Calculated properties

1. boron arsenide (No. 216), constant hydrostatic P = −2 GPa, tension ∥ [100], other σ_ij relaxed, σ and ε referenced to the state under P alone: r2SCAN lateral strain in the [010] direction at 1% elongation -0.2 %, lateral strain in the [010] direction at 2.5% elongation -0.4 %, lateral strain in the [010] direction at 5% elongation -0.7 %, lateral strain in the [010] direction at 7.5% elongation -0.9 %, lateral strain in the [010] direction at 10% elongation -1.1 %, lateral strain in the [010] direction at 12.5% elongation -1.2 %
2. ZnTe (F-43m), in tension along [111], other stresses relaxed: r2SCAN transverse strain ε_⊥ orthogonal to [11̄0] and the load under an applied tensile strain of 13.5% -1.7 %, transverse strain ε_⊥ orthogonal to [11̄0] and the load under an applied tensile strain of 15% -1.7 %, transverse strain ε_⊥ orthogonal to [11̄0] and the load under an applied tensile strain of 17.5% -1.3 %
3. dititanium nitride (No. 136), anti-rutile-type structure, in tension along [100], other stresses relaxed: r2SCAN lateral strain in the [010] direction at 1% elongation -0.6 %, lateral strain in the [010] direction at 2.5% elongation -1.5 %, lateral strain in the [010] direction at 5% elongation -2.7 %, lateral strain in the [010] direction at 7.5% elongation -3.7 %, lateral strain in the [010] direction at 10% elongation -4.5 %, lateral strain in the [010] direction at 12.5% elongation -5.1 %
4. molybdenum (No. 229), ordered alloy with As on 1 of 16 Mo sites, Mo₁₅As (Pm-3m), neutral cell, [100] uniaxial tension with lateral and shear stresses relaxed: r2SCAN transverse strain ε_⊥ orthogonal to [010] and the load under an applied tensile strain of 13.4% -4.0 %, transverse strain ε_⊥ orthogonal to [010] and the load under an applied tensile strain of 15% -4.6 %, transverse strain ε_⊥ orthogonal to [010] and the load under an applied tensile strain of 17.5% -5.8 %